Simulation summary

Calculations on a dilute S dopant in SrPtGe in P2_13 with DFT (r2SCAN) (remark: it replaces Ge) yield a dissolution enthalpy under solute-saturated conditions of 2.11 eV and a relaxation volume ΔV_rel of -7.8 Å³ per solute atom.
Calculations on a dilute Si solute in Sb8Te9 in R-3m with r2SCAN+rVV10 (remark: it replaces Sb) yield a dissolution enthalpy under solute-saturated conditions of 0.66 eV and a relaxation volume ΔV_rel of -14.3 Å³ per solute atom.
With DFT (r2SCAN), we obtain for a dilute O atom occupying a B lattice site in Mn5SiB2 in I4/mcm a dissolution enthalpy under solute-saturated conditions of 3.56 eV and a relaxation volume ΔV_rel of 7.0 Å³ per solute atom.
With DFT (r2SCAN), we obtain for a dilute Mg dopant in A15 V3Ni (remark: it replaces V) a dissolution enthalpy under solute-saturated conditions of 1.28 eV and a relaxation volume ΔV_rel of 3.2 Å³ per solute atom.
Calculations on a dilute Cu dopant in Ti7NbN8 in Fm-3m with DFT (r2SCAN) (remark: it replaces Nb) yield a dissolution enthalpy under solute-saturated conditions of 1.22 eV and a relaxation volume ΔV_rel of -2.3 Å³ per solute atom.
Calculations on a dilute Si dopant in L12-ordered CoPt3 with DFT (r2SCAN) (remark: it replaces Co) yield a dissolution enthalpy under solute-saturated conditions of 1.25 eV and a relaxation volume ΔV_rel of 0.5 Å³ per solute atom.
Calculations on a dilute Cu dopant in AlB2-type zirconium diboride in P6/mmm with DFT (r2SCAN) (remark: it replaces B) yield a dissolution enthalpy under solute-saturated conditions of 1.14 eV, a relaxation volume ΔV_rel of 9.1 Å³ per solute atom and a strongest impurity–vacancy binding energy (vacancy on a neighbouring site) of 0.38 eV.
With DFT (r2SCAN), we obtain for a dilute Pt solute in C40 TaSi2 in P6222 (remark: it replaces Si) a dissolution enthalpy under solute-saturated conditions of 1.45 eV and a relaxation volume ΔV_rel of 5.9 Å³ per solute atom.